Calculated properties

IrCoNi2Si8 in P4mm was studied in PET-OMat-S (machine-learned potential), where its atomic volume equals 13.7 Å^3/atom. Within LDA, rhombohedral GaAlNAs in R3m is found to have an atomic volume of 16.1 Å^3/atom. MgGd2Pt9 in R3m was studied in PBE+U, where its atomic volume equals 18.4 Å^3/atom. Mg6S2Se3Te in P3m1 was studied in PET-MAD-S 1.6 (machine-learned potential), where its atomic volume equals 26.2 Å^3/atom.